First-principles data

rev-vdW-DF2 gives the elementary step Mo(CH₃NCH₂)* + * → Mo* + CH₃NCH₂* on Mo(321) (remark: an earlier saddle may be higher) a Mo–C distance in the transition state, breaking bond of 3.19 angstrom, a TS imaginary mode frequency with a frozen slab (absolute value) of 109 cm⁻¹, a net atomic Bader charges summed over the adsorbate in the transition state of -0.93 e and a ZPE correction to the forward barrier of -0.04 eV.